Calculated properties

At the PET-OMat-S (machine-learned potential) level, Al2B4N3P3 (space group No. 21) (-1.5% uniaxial strain parallel to [100]) shows a strain-induced change in total energy of 2.285 meV/atom and a uniaxial stress σ (positive in tension) of -4.705 GPa.